Calculated properties

When one nitrogen atom captured by a single vacancy in Rh (Fm-3m, cubic) (N next to 5 Rh) is calculated with r2SCAN+rVV10 on rescaled r2SCAN geometries (remark: not checked against measurements), the E_b of interstitial N to the vacancy (no ZPE, E_b > 0 for attraction) is 0.93 eV and the N–vacancy binding energy (relative to interstitial N, positive for attraction, with r2SCAN ZPE correction) is 0.92 eV.

When N trapped at a vacancy of Si in TiSi2 (Fddd) (N next to 1 Si and 3 Ti) is calculated with PBEsol on rescaled r2SCAN geometries (remark: not checked against measurements), the E_b of interstitial N to the vacancy (no ZPE, E_b > 0 for attraction) is 1.26 eV and the N–vacancy binding energy (relative to interstitial N, positive for attraction, with r2SCAN ZPE correction) is 1.29 eV.

When one nitrogen atom captured by a single vacancy in Co (Fm-3m, cubic) (ferromagnetic, N next to 5 Co) is calculated with r2SCAN on rescaled RPBE geometries (remark: not checked against measurements; this functional tends to overestimate metals' moments), the E_b of interstitial N to the vacancy (no ZPE, E_b > 0 for attraction) is 0.62 eV and the N–vacancy binding energy (relative to interstitial N, positive for attraction, including RPBE zero-point energy) is 0.62 eV.

We ran r2SCAN on one nitrogen atom captured by a single vacancy in Pt (Fm-3m, cubic) (N next to 4 Pt) (remark: not checked against measurements; run without spin, though r2SCAN would give the crystal moments; a site further from the vacancy may bind it more) and found that its E_b of interstitial N to the vacancy (no ZPE, E_b > 0 for attraction) is 0.10 eV and its vacancy trapping energy of interstitial nitrogen with zero-point correction (positive when trapping is favorable) is 0.10 eV.

We ran r2SCAN+rVV10 on rescaled r2SCAN geometries on one N atom captured by the Si monovacancy in Pd2Si (P-62m, hexagonal) (the lowest of the inequivalent Si sites, N next to 1 Si and 3 Pd, host Si displaced off the lattice sites) (remark: not checked against measurements; the whole cell distorts, so it may depend much on the cell's size) and found that its E_b of interstitial N to the vacancy (no ZPE, E_b > 0 for attraction) is 0.65 eV and its N–vacancy binding energy (relative to interstitial N, positive for attraction, with r2SCAN ZPE correction) is 0.64 eV.

When N trapped at a vacancy of Al in PtAl2 (Fm-3m) (N next to 4 Al, one Pt atom moved from its own site to a site of Al) is calculated with r2SCAN (remark: not checked against measurements; a lower, broken-up form of the interstitial isn't counted), the E_b of interstitial N to the vacancy (no ZPE, E_b > 0 for attraction) is 0.92 eV and the vacancy trapping energy of interstitial nitrogen with zero-point correction (positive when trapping is favorable) is 0.92 eV.

We ran r2SCAN+rVV10 on rescaled r2SCAN geometries on one nitrogen atom captured by a single vacancy in Ti (P63/mmc, hexagonal) (N next to 6 Ti) (remark: not checked against measurements; a site further from the vacancy may bind it more) and found that its E_b of interstitial N to the vacancy (no ZPE, E_b > 0 for attraction) is -0.13 eV and its N–vacancy binding energy (relative to interstitial N, positive for attraction, with r2SCAN ZPE correction) is -0.13 eV.

We ran RPBE on rescaled r2SCAN geometries on one N atom captured by the Al monovacancy in NiAl (Pm-3m, cubic) (N next to 2 Ni and 3 Al, one Ni atom moved from its own site to a site of Al) (remark: not checked against measurements; the lone vacancy reconstructs, with one Ni atom moved from its own site to a site of Al) and found that its E_b of interstitial N to the vacancy (no ZPE, E_b > 0 for attraction) is 1.06 eV and its N–vacancy binding energy (relative to interstitial N, positive for attraction, with r2SCAN ZPE correction) is 1.06 eV.